{"compound": "ordered ZnS0.5Se0.5", "space_group": "R3m, No. 160", "method": "DFT (PBEsol)", "bulk elastic modulus [GPa]": 71}
{"compound": "LuLaO2S", "space_group": "P3m1, No. 156", "system": "(0001) plane strained biaxially by -1.5%", "method": "PW91", "calculated bandgap [eV]": 2.71}
{"compound": "wurtzite InAs", "space_group": "P63mc", "method": "GFN1-xTB (tight binding)", "lowest zone-center optical phonon frequency (negative if imaginary) [cm^-1]": 15.30}
{"compound": "AlGa2Y2N5", "space_group": "R-3m, No. 166", "system": "keeping the Sc2Ga2AlN5 lattice", "method": "LAK", "calculated bandgap [eV]": 1.39}
{"compound": "NiCo2Si6", "space_group": "P-3m1, No. 164", "system": "(11-20) plane strained biaxially by -1.2%", "method": "GFN1-xTB (tight binding)", "E_strain [meV atom⁻¹]": 2.512, "mean in-plane stress σ∥ (positive = tensile) [GPa]": -2.485}
{"compound": "Ni4SiGe3", "space_group": "Pmn21", "system": "+3% uniaxial strain along [001]", "method": "DFT-LDA", "remark": "doubtful", "σ_uniaxial (tensile > 0) [GPa]": 4.032}
{"compound": "Sc5GaN6", "space_group": "P-6m2, No. 187", "system": "+1.5% [0001] uniaxial strain", "method": "r2SCAN meta-GGA", "unit cell dimension a [Å]": 3.668, "lattice parameter c [Å]": 13.60, "D_calc [g/cm³]": 3.968, "average nearest-neighbor distance ⟨dNN⟩ [Å]": 2.118, "shortest N–neighbor distance in the first coordination shell [Å]": 2.118, "longest N bond length in the first coordination shell [Å]": 2.311}
{"compound": "NiCoFe", "space_group": "P3m1, No. 156", "method": "DFT-LDA", "remark": "doubtful: it includes the strain energy of another functional's geometry", "formation enthalpy [eV atom⁻¹]": 0.05}